Simulation summary

P3121 B2O3(01-11) on F-43m ZrCoBi(110) | r2SCAN+rVV10 | W_sep 0.47 J/m2 | shortest interatomic distance across the interface 2.00 Å | interface dipole 0.44 eV
In(101)/Ti-terminated Ti₂AlC(0001) | r2SCAN+rVV10 (remark: this method failed its lab check) | W_sep 3.10 J/m2 | adhesion energy W_ad (capped at twice the metal's surface energy) 1.03 J/m2 | Young's contact angle 0 °
Pd(111)/CoSi(001) | r2SCAN+rVV10 (remark: this method failed its lab check) | W_sep 3.86 J/m2 | adhesion energy W_ad (capped at twice the metal's surface energy) 3.78 J/m2 | Young's contact angle 0 °
cubic BeS(110)/cubic SiGe(110) | r2SCAN+rVV10 | W_sep 0.76 J/m2 | shortest interatomic distance across the interface 2.27 Å | interface dipole -0.24 eV
Pm-3m Ti3AlN(110) on P212121 Ag2SiO3(001) | r2SCAN+rVV10 (remark: this method failed a lab check: work of separation) | W_sep 3.97 J/m2
P63/mmc Zr2N2S(0001) on C2/m As2Te3(001) | r2SCAN+rVV10 | W_sep 0.39 J/m2 | shortest interatomic distance across the interface 1.96 Å | interface dipole -0.08 eV
Fe(110)/ZnO(112̄0) | r2SCAN+rVV10 (remark: this method failed a lab check: a work of adhesion's change between two substrates) | W_sep 2.10 J/m2 | adhesion energy W_ad (capped at twice the metal's surface energy) 2.10 J/m2 | Young's contact angle 105 °
rhombohedral CdCN₂(112̄0)/trigonal HfS₂(0001) | r2SCAN+rVV10 | W_sep 0.34 J/m2 | shortest interatomic distance across the interface 2.80 Å | interface dipole -0.14 eV
cubic La(100)/cubic ScSe(100) | r2SCAN+rVV10 | W_sep 1.35 J/m2 | shortest interatomic distance across the interface 2.97 Å | contact potential difference Φ(La) − Φ(ScSe) -0.30 eV
orthorhombic Rh₂S₃(100)/cubic GaSb(100) | r2SCAN+rVV10 | W_sep 1.41 J/m2 | shortest interatomic distance across the interface 2.41 Å | interface dipole 0.82 eV
Immm LiC(101) on F-43m InSb(110) | r2SCAN+rVV10 | W_sep 0.28 J/m2 | shortest interatomic distance across the interface 2.32 Å | interface dipole -1.72 eV
tetragonal AlInAs₂(100) [zincblende (110)]/trigonal La₂O₂Se(011̄1) | r2SCAN+rVV10 | W_sep 0.86 J/m2 | shortest interatomic distance across the interface 1.81 Å | interface dipole 1.97 eV
β-Mg₂Si(111)/hexagonal BaAgP(0001) | r2SCAN+rVV10 | W_sep 1.11 J/m2 | shortest interatomic distance across the interface 2.55 Å | interface dipole 1.54 eV
monoclinic XeF₄(100)/trigonal TiS₂(0001) | r2SCAN+rVV10 | W_sep 0.18 J/m2 | shortest interatomic distance across the interface 2.99 Å | interface dipole 0.01 eV
tetragonal FePt(100)/rhombohedral LaAlO₃(101̄4) | r2SCAN+rVV10 (remark: this method failed a lab check: work of separation) | W_sep 1.64 J/m2
hexagonal Ta₃AlC₂(0001)/orthorhombic RuGa₂(001) | r2SCAN+rVV10 (remark: this method failed a lab check: work of separation) | W_sep 4.73 J/m2
Fm-3m Cu(100) on P4/nmm CuMnAs(001) | r2SCAN+rVV10 | W_sep 3.33 J/m2 | shortest interatomic distance across the interface 2.36 Å | contact potential difference Φ(Cu) − Φ(CuMnAs) -0.11 eV
Pd(111)/Ta₂C(011̄1) | r2SCAN+rVV10 (remark: this method failed its lab check) | W_sep 4.31 J/m2 | adhesion energy W_ad (capped at twice the metal's surface energy) 3.78 J/m2 | Young's contact angle 0 °
hcp Os(101̄1)/orthorhombic AlInN₂(010) [wurtzite (10-10)] | r2SCAN+rVV10 (remark: this method failed a lab check: work of separation) | W_sep 2.82 J/m2
tetragonal InGaP₂(100) [zincblende (110)]/orthorhombic RuAs₂(010) | r2SCAN+rVV10 | W_sep 1.68 J/m2 | shortest interatomic distance across the interface 2.43 Å | interface dipole 0.28 eV
P63/mmc SrCuAs(10-10) on Fm-3m GeTe(100) | r2SCAN+rVV10 | W_sep 0.91 J/m2 | shortest interatomic distance across the interface 2.60 Å | interface dipole -0.29 eV
Ta(110)/W₂C(111) | r2SCAN+rVV10 (remark: this method failed its lab check) | W_sep 4.50 J/m2 | adhesion energy W_ad (capped at twice the metal's surface energy) 4.50 J/m2 | Young's contact angle 55 °
tetragonal Sr₃SiO₅(110)/wurtzite-derived Zn₂PN₃(100) | r2SCAN+rVV10 | W_sep 1.22 J/m2 | shortest interatomic distance across the interface 1.92 Å | interface dipole -2.11 eV
I-4 ZnGa2Se4(100) on P63/mmc CuAlO2(10-10) | r2SCAN+rVV10 | W_sep 0.69 J/m2 | shortest interatomic distance across the interface 2.00 Å | interface dipole 0.62 eV
monoclinic InGa₃N₄(010) [wurtzite (11-20)]/tetragonal ZnGeP₂(100) | r2SCAN+rVV10 | W_sep 1.64 J/m2 | shortest interatomic distance across the interface 1.91 Å | interface dipole 0.21 eV
hexagonal Mg(0001)/cubic Laves phase ZrW₂(111) | r2SCAN+rVV10 | W_sep 3.68 J/m2 | shortest interatomic distance across the interface 2.92 Å | contact potential difference Φ(Mg) − Φ(ZrW₂) -1.22 eV
P4/mbm Nb3B2(100) on P21/c La2SiO5(010) | r2SCAN+rVV10 (remark: this method failed a lab check: work of separation) | W_sep 1.63 J/m2
tetragonal BaWO₄(101)/trigonal BaZnO₂(101̄0) | r2SCAN+rVV10 | W_sep 0.97 J/m2 | shortest interatomic distance across the interface 2.04 Å | interface dipole -1.65 eV
monoclinic Pd₅B₂(100)/β-PbF₂(111) | r2SCAN+rVV10 (remark: this method failed a lab check: work of separation) | W_sep 0.87 J/m2
perovskite GdScO₃(100)/cubic SrTiO₃(110) | r2SCAN+rVV10 | W_sep 2.88 J/m2 | shortest interatomic distance across the interface 1.98 Å | interface dipole -0.27 eV
WC-type ZrTe(101̄0)/defect chalcopyrite ZnAl₂Te₄(100) | r2SCAN+rVV10 (remark: this method failed a lab check: work of separation) | W_sep 0.15 J/m2
Pm-3m PrCd(110) on R-3m KLaO2(10-14) | r2SCAN+rVV10 (remark: this method failed a lab check: work of separation) | W_sep 0.81 J/m2